Computed values

T-phase (P42/nmc) ZrO<sub>2</sub> (101) film with 5 layers of metal ions and vacuum on both sides, indexed with a = 3.6 Å, b = 3.6 Å, c = 5.2 Å, coverage of 3 NH<sub>3</sub> per 45 Å² on each surface / r2SCAN on r2SCAN+rVV10 geometries (remark: not checked against measurements; it may have no barrier to the lower form; only metastable) / surface energy (mean of both faces, relative to the crystal and free NH3 at 0 K): 0.39 J/m² / energy relative to the bulk monoclinic (P21/c) phase and free NH3 at 0 K: 190.1 meV per cation / energy change from the bare film (per NH3 taken up, negative if favorable): -0.804 eV
free-standing Hf<sub>0.5</sub>Zr<sub>0.5</sub>O<sub>2</sub> slab (parent phase: monoclinic P21/c, orientation: (111), cation layers: 5), alternating planes of hafnium and zirconium, 1 by 2 cell, pristine surfaces / one-shot HSE06 on r2SCAN+rVV10 orbitals and geometries (remark: not checked against measurements) / surface energy (mean of both faces): 1.29 J/m² / energy relative to the bulk monoclinic (P21/c) phase: 395.5 meV per cation
nonpolar o-phase (Pbcn) HfO<sub>2</sub> (111) film with 5 layers of metal ions and vacuum on both sides, indices based on a 4.9 × 5.7 × 5.2 Å unit cell, bare surfaces / r2SCAN+rVV10 (remark: not checked against measurements) / surface energy (mean of both faces): 1.71 J/m² / energy relative to the bulk monoclinic (P21/c) phase: 632.9 meV per cation / energy of the crystal that it was cut from relative to the bulk monoclinic (P21/c) phase: 120.4 meV per cation / magnitude of the difference between its faces' vacuum levels: 0.00 eV